A two-dimensional crystal of PbAt2 (untwisted bilayer, At over a subsurface At site of the other layer) was studied in HSE06, where its theoretical band gap equals 2.5 eV.
ordered MgSn0.5Ge0.5O3 in C2/m, #12 (1/1 superlattice) was studied in PBEsol, where its mean electron effective mass equals 0.26 electron masses.
HgCaGe in P6_3/mmc, #194 was studied in PBEsol (remark: doubtful), where its density of states within about 0.4 eV of the Fermi level equals 0.236 states/eV per atom.
Hf2TaNbMn4 in P4/mmm (1 + 1 superlattice) was studied in r2SCAN (remark: doubtful: two programs disagree under PBEsol), where its refractive index at 589 nm equals 4.808, its extinction coefficient at 589 nm equals 2.907 and its extinction coefficient at 193 nm equals 2.905.
Rh2IrCoMo2Ta2 in Pmmm, #47 (2/2 superlattice) was studied in PBEsol, where its formation energy equals -0.3 eV per atom.
RhMn3Ti4 in P4/mmm, #123 was studied in OFR2, where its reflectance at 589 nm equals 58.31 %, its refractive index at 589 nm equals 4.676, its extinction coefficient at 589 nm equals 3.557, its refractive index at 193 nm equals 0.758 and its extinction coefficient at 193 nm equals 2.491.
Within PBEsol, Rh2Cu3Ni3 in Pmmm (1 + 1 superlattice) (remark: doubtful) is found to have a net magnetic moment of 0.0 μB per atom.
zirconium germanate (ZrGeO4) in Cmmm, #65 was studied in mBJ, where its hole mass (harmonic mean over directions) equals 2.049 m_e.
Within PBEsol, Hf2SiGeO8 in P2/c (2 + 2 superlattice) is found to have a hole mass (harmonic mean over directions) of 2.460 m_e.
SnCdSe in Cmme, #67 was studied in r2SCAN-L (remark: doubtful: it includes the strain energy of another functional's geometry), where its formation energy equals -0.2 eV per atom.
Within HSE06, Sc2AlGaN4 in Pm (1 + 1 superlattice) is found to have a theoretical band gap of 3.9 eV.
Within OFR2, BiAuSr in P6_3mc, #186 (remark: doubtful: it includes the strain energy of another functional's geometry) is found to have a formation energy of -0.8 eV per atom.